DFT results

| Formula | System | Functional | Remark | ¹⁷O QCC (C_Q) [MHz] |
|---|---|---|---|---|
| low-density a-InGaZnO4 (ρ = 5.53 g/cm³) | O atom (bonded to 1 In, 1 Ga and 2 Zn; to 1 In, 1 Ga and 1 Zn without the defect; 3.66 Å from the defect) at interstitial H (charge -1; as H on metal; nearest metals Ga at 1.7 Å, Ga at 2.0 Å, Zn at 2.9 Å, Ga at 2.9 Å and Ga at 3.4 Å) | LAK on r2SCAN geometries | such values missed their lab check; a learned potential made the glass; usually not the lowest form at this charge; includes a lasting rearrangement of the glass | -4.10 |